Simulation summary

HfZrSiGeSe8 in P2, 2 + 2 superlattice by r2SCAN meta-GGA => density of states within about 0.4 eV of the Fermi energy 0.186 states/eV per atom
orthorhombic BaSrMg6Ag4 in Pmmm, (1,1) superlattice by r2SCAN meta-GGA => density of states within about 0.4 eV of the Fermi energy 0.521 states/eV per atom